Calculated properties

We ran one-shot HSE06 on r2SCAN+rVV10 orbitals and geometries on a vacuum-separated Hf0.5Zr0.5O2 (100) slab containing 6 cation planes and constructed from the non-centrosymmetric orthorhombic structure (space group Pca2_1) (polar axis c, Hf and Zr in alternate planes, with 1 × (O added as a peroxide) on each face per 26 Å² cell) (remark: not checked against measurements; the k-mesh can miss a band edge) and found that its ionization potential (IP) on the positive-polarization side is 8.02 eV, its VBM depth below the vacuum level of the negative polar face is 8.20 eV, its E_vac − E_CBM at the positive polar face is 2.65 eV, its electron affinity χ of the negatively poled surface is 2.83 eV and its calculated energy band gap (counting any surface states) is 5.37 eV.

When a Zn atom (bonded to 4 O; 3.76 Å from the defect) at an O vacancy holding one H (charge +1; as H on metal; the missing O was bonded to 1 In, 1 Ga and 2 Zn; nearest metals Ga at 1.9 Å, Zn at 2.1 Å, Zn at 2.5 Å, In at 2.6 Å and Ga at 3.5 Å) in amorphous InGaZnO4 cooled from the melt at 3 K/ps is calculated with LAK on r2SCAN geometries (remark: such values missed their lab check; a learned potential made the glass), the C_Q(⁶⁷Zn) is 28.0 MHz.

When the F-H pair (F_{O}–H_{i}) in MgO (magnesia) (charge 0) is calculated with r2SCAN meta-GGA, the Mg Bader charge (mean of 2 atoms, 4.6 Å from defect centre) is 1.67 e.

When the dissociative attachment process e + GaF(OH) → F⁻ + Ga(OH) in the gas phase is calculated with CCSD(T)//ωB97X-D3(BJ) (remark: not checked against measurements), the thermochemical threshold at 0 K is -0.16 eV.

When an O vacancy with added 2 H near the interface of amorphous Al2O3 on amorphous InGa3Zn2O8 (1.1 Å into the amorphous InGa3Zn2O8 from interface 1) is calculated with r2SCAN meta-GGA (remark: one site in one model; a lower structure may be missing; includes a wider rearrangement of the stack; not checked against measurements), the binding energy (positive if bound) relative to 2 separate atoms of interstitial H 5.5 Å into the amorphous InGa3Zn2O8, Fermi level at the CBM of amorphous InGa3Zn2O8 is -0.88 eV.

We ran a collision-limit estimate on r2SCAN-D4//PBE0-D3(BJ) on the gas-phase reaction SeH(NEt2) → SeH + NEt2 (remark: not checked against measurements) and found that its log10 of an upper bound on the high-pressure rate constant in s⁻¹ at 200 °C is -1.3, its log10 of an upper bound on the high-pressure rate constant in s⁻¹ at 300 °C is 2.0 and its log10 of an upper bound on the high-pressure rate constant in s⁻¹ at 400 °C is 4.4.

When a surface O atom (bonded to H and Hf, and to Zr of the adsorbate; 0.1 Å above the adsorbate-free surface's top heavy atom) beside the adsorbed product of the step O-H* + ZrCl4 → O-ZrCl3* + HCl on OH-terminated m-HfO2(-111) (terminal OH: 2.3 nm⁻², bridging OH: 2.3 nm⁻²) (coverage 0.76 per nm²) is calculated with PBEsol ΔSCF on r2SCAN+rVV10 geometries (remark: its lab check passed, but had no case like this; the product may have lower forms), the binding energy E_b of the oxygen 1s level with respect to the vacuum level of the surface without adsorbates (calibrated to one measured line) is 537.12 eV and the ΔBE(O 1s) vs. the substrate peak is 1.78 eV.

When the Al-N pair (Al_{Si}–N_{O}) in quartz (silicon dioxide) (#154) (charge 0, spin 1, about C1 symmetry, nucleus: N with 1 Si at 1.77 Å and 1 Al at 1.93 Å, part of the defect and with the most spin) is calculated with r2SCAN on HSE06 geometries, the ¹⁴N quadrupole coupling constant e²qQ/h is -5.15 MHz and the Voronoi spin population of the atom is 1.758 electrons.

We ran r2SCAN+rVV10 on zinc blende ZnO doped with 25% Be on the cation sites (stress-free, one quasi-random Zn36Be12O48 cell) (remark: not checked against measurements) and found that its energy referenced to the wurtzite polymorph is 12.4 meV per formula unit.

We ran RPBE//rev-vdW-DF2 on surface decomposition of SiH2CH3* to SiHCH3* + H* on the Si termination of CoSi2(111) (remark: not checked against measurements) and found that its energy change of the surface reaction, each species adsorbed on its own is -0.39 eV.

When the gas-phase dissociation VO(OH) → V(OH) + O is calculated with r2SCAN-D4//ωB97X-D3(BJ) (remark: not checked against measurements), the dissociation energy at 0 K is 6.42 eV.

When Au diffusing by the vacancy mechanism in Ti5Si3 (pentatitanium trisilicide) (#193) (on Ti's site, paired with a vacancy of Ti) is calculated with optB86b-vdW on r2SCAN geometries (remark: the same calculation in r2SCAN missed its lab check), the activation energy of diffusion at a fixed vacancy concentration is 2.39 eV.

We ran r2SCAN+rVV10 on the reaction Si-CH3 + H2O → Si-OH + CH4 of one molecule with one Si-CH3 bond in amorphous carbon-doped silicon oxide (SiCOH) with a methyl/Si molar ratio of unity (represented by Si22C22O33H66) (at one 1.83 Å bond picked for a low product, with the attacked Si bonded to 3 O and 1 C, and the leaving C to 3 H and 1 Si at angles of 108°, 111° and 113° to the bond, at the transition state) (remark: the glass is a bond-switching model) and found that its imaginary frequency (rest of the glass fixed) is 1094 1/cm, its separation between the Si under attack and the departing C is 2.14 Å, its separation between the Si under attack and the incoming molecule's O is 1.85 Å, its O(molecule)–H(transferred) distance is 1.25 Å and its distance between the leaving-group carbon and the transferring hydrogen is 1.34 Å.

We ran B2GP-PLYP-D3(BJ)//ωB97X-D3(BJ) on the reaction BiOF(g) → BiF(g) + O(g) (remark: not checked against measurements) and found that its dissociation energy at 0 K is 3.72 eV.

When the gas-phase dissociation AgCl(C2H4) → Ag(C2H4) + Cl is calculated with B2GP-PLYP-D3(BJ)//ωB97X-D3(BJ) (remark: not checked against measurements), the dissociation energy at 0 K is 4.16 eV.

When the reaction O-H* + SiMe3(NMe2) → O-SiMe3* + HNMe2 (SiMe3(NMe2) = (dimethylamino)trimethylsilane) on β-Si3N4(0001) with 6.0 OH/nm² and 6.0 NH/nm² (1.50 nm² cell) is calculated with r2SCAN+rVV10 (remark: the slab has a lower form), the final-state (FS) bond length of the new Si–O bond is 1.67 Å.